{"compound": "Ag3MgSc2", "space_group": "P-3m1", "method": "r2SCAN", "Sc 3d orbital occupancy per atom": 1.9, "EF-referenced center of mass of the occupied Sc 3d partial DOS [eV]": -1.76, "Ag 4d orbital occupancy per atom": 9.8, "EF-referenced center of mass of the occupied Ag 4d partial DOS [eV]": -5.34}
{"compound": "Y2AuGa3", "space_group": "Fmmm", "method": "r2SCAN", "Ga 4p orbital occupancy per atom": 2.4, "EF-referenced center of mass of the occupied Ga 4p partial DOS [eV]": -2.86}
{"compound": "Ag3NiLa4", "space_group": "Pmm2", "method": "r2SCAN", "Ag 4d orbital occupancy per atom": 9.7, "EF-referenced center of mass of the occupied Ag 4d partial DOS [eV]": -5.30}
{"compound": "Sn3Bi2Te6", "space_group": "R3m", "method": "r²SCAN+rVV10", "Bi 6s orbital occupancy per atom": 2.0, "EF-referenced center of mass of the occupied Bi 6s partial DOS [eV]": -11.72, "Bi 6p orbital occupancy per atom": 2.7, "Sn 5s orbital occupancy per atom": 1.8, "EF-referenced center of mass of the occupied Sn 5s partial DOS [eV]": -6.54, "Sn 5p orbital occupancy per atom": 2.1}
{"compound": "GaCu2S3", "space_group": "Imm2", "method": "r2SCAN", "Cu 3d orbital occupancy per atom": 9.6, "EF-referenced center of mass of the occupied Cu 3d partial DOS [eV]": -2.19, "Ga 4s orbital occupancy per atom": 1.0, "EF-referenced center of mass of the occupied Ga 4s partial DOS [eV]": -8.24, "Ga 4p orbital occupancy per atom": 1.7, "S 3p orbital occupancy per atom": 4.8}
{"compound": "SnAgSc2", "space_group": "Fm-3m", "method": "r2SCAN", "Sn 5p orbital occupancy per atom": 3.4, "EF-referenced center of mass of the occupied Sn 5p partial DOS [eV]": -2.87}
{"compound": "InZn5Ba5", "space_group": "P-6m2", "method": "r2SCAN", "Ba 5p orbital occupancy per atom": 6.0, "EF-referenced center of mass of the occupied Ba 5p partial DOS [eV]": -14.27, "Zn 3d orbital occupancy per atom": 10, "EF-referenced center of mass of the occupied Zn 3d partial DOS [eV]": -7.22, "In 5s orbital occupancy per atom": 1.7, "EF-referenced center of mass of the occupied In 5s partial DOS [eV]": -4.73}
{"compound": "VSn2BaF8", "space_group": "P-1", "method": "r²SCAN+U", "Ba 5p orbital occupancy per atom": 5.9, "occupied Ba 5p band center relative to the valence band maximum [eV]": -13.25, "Sn 5s orbital occupancy per atom": 1.6, "occupied Sn 5s band center relative to the valence band maximum [eV]": -5.56, "Sn 5p orbital occupancy per atom": 1.0, "occupied Sn 5p band center relative to the valence band maximum [eV]": -5.64}
{"compound": "CuY2Ge3", "space_group": "Pmm2", "method": "r2SCAN", "Ge 4p orbital occupancy per atom": 3.0, "EF-referenced center of mass of the occupied Ge 4p partial DOS [eV]": -3.63}
{"compound": "CuMn2P3O12", "space_group": "P-1", "method": "r²SCAN+U", "O 2p orbital occupancy per atom": 5.0, "occupied O 2p band center relative to the valence band maximum [eV]": -3.51}
{"compound": "Ta3Al5La2Sr6O24", "space_group": "R-3m", "method": "r2SCAN", "La 5d orbital occupancy per atom": 1.1, "occupied La 5d band center relative to the valence band maximum [eV]": -2.52, "La 4f orbital occupancy per atom": 0.2, "occupied La 4f band center relative to the valence band maximum [eV]": -1.53, "Al 3p orbital occupancy per atom": 0.6, "occupied Al 3p band center relative to the valence band maximum [eV]": -4.11}
{"compound": "Pt12VZr3", "space_group": "P4/mmm", "method": "r2SCAN", "Zr 4d orbital occupancy per atom": 2.9, "EF-referenced center of mass of the occupied Zr 4d partial DOS [eV]": -4.02, "V 3d orbital occupancy per atom": 3.7, "EF-referenced center of mass of the occupied V 3d partial DOS [eV]": -2.14, "Pt 5d orbital occupancy per atom": 9.0, "EF-referenced center of mass of the occupied Pt 5d partial DOS [eV]": -3.79}